First-principles data

A Mo atom (in C6H18MoN3; bonded to 3 N, and to O of the surface) of the adsorbed product of the step O-H* + Mo(NMe2)4 → O-Mo(NMe2)3* + HNMe2 on hydroxylated α-cristobalite SiO<sub>2</sub>(101) (single silanols, 4.9 OH/nm²) (adsorption density 0.61 nm⁻²) was studied in HSE06 ΔSCF on r2SCAN+rVV10 geometries (remark: not checked against measurements; the product may have lower forms; less sure for a transition metal in a compound), where its core-level Mo 3d5/2 binding-energy shift (relative to Mo bonded to 4 N in gaseous Mo(NMe2)4) equals 1.10 eV.
Within r2SCAN ΔSCF on r2SCAN+rVV10 geometries, a Mo atom (bonded to 6 C) of intact adsorbed Mo(CO)6 on fluorinated m-HfO<sub>2</sub>(001) with 7.6 bridging F/nm² (adsorption density 0.95 nm⁻²) (remark: not checked against measurements; one of several forms of this termination; the surface is metastable, as it has a lower form; less sure for a transition metal in a compound) is found to have a Mo 3d5/2 binding energy shift referenced to Mo bonded to 6 C in gaseous molybdenum hexacarbonyl of 0.12 eV, an initial-state part of the Mo 3d5/2 shift (relative to Mo bonded to 6 C in gaseous hexacarbonylmolybdenum) of 1.01 eV and a final-state (screening) part of the Mo 3d5/2 shift (relative to Mo bonded to 6 C in gaseous hexacarbonylmolybdenum) of -0.89 eV.